DFT results

Compound; Space group; Method; Modulus of rigidity (G) [GPa]; Young's modulus of elasticity [GPa]; measured
Ni6Fe10O21; P-3; r²SCAN+U; 92; 239; -
tetragonal FeCoPt₂; P4/mmm, tetragonal; r2SCAN; 93; 246; -
monoclinic MgSiO₃; P2₁/c, monoclinic; r2SCAN; 46; 115; "MgSiO3 (Ca-poor pyroxene): shear modulus = 76 GPa; MgSiO3 (phase not stated): Young's modulus = 90 GPa (ceramic)"
pyrochlore Y₂V₂O₇; -; r²SCAN+U; 97; 253; -
TiRuIrO6; P42nm; r²SCAN+U; 101; 269; -
alumotantite (AlTaO₄); -; r2SCAN; 143.1; 363; -
cubic LaTm₃Se₃S₃; I2₁3, cubic; r2SCAN; 25; 64; -
monoclinic MoMn₄C₂; C2/c, monoclinic; r2SCAN; 75; 192; -
monoclinic Li₆Mn₂O₅F₃; C2/m, monoclinic; r²SCAN+U; 75; 182; -
orthorhombic TaNS; Pmmn, orthorhombic; r2SCAN; 32; 79; -
YAl3O6; C2/c; r2SCAN; 90; 230; -
KBaHgSb; P4/nmm; r2SCAN; 14; 34; -
V3CS2; P63/mmc; r2SCAN; 97; 235; -
HfTiC2; R-3m; r2SCAN; 189; 453; -
orthorhombic K₂TlBi₂F₁₀; Pmmm, orthorhombic; r2SCAN; 26; 69; -
orthorhombic LaInO₃; Pnma, orthorhombic; r2SCAN; 63; 167; -